First-principles data

When Hg4SrBi2 [R-3m] is calculated with PET-OMAD-S (machine-learned potential), the elastic stiffness c44 is 3.59 GPa, the maximum phonon frequency at Γ (simulation cell) is 111.0 cm^-1, the Voigt-Reuss-Hill Poisson ratio ν$_{VRH}$ is 0.438, the polycrystalline longitudinal sound velocity is 2.034 km s⁻¹, the polycrystalline transverse sound velocity is 0.675 km s⁻¹ and the Debye temperature (elastic) is 74.75 K.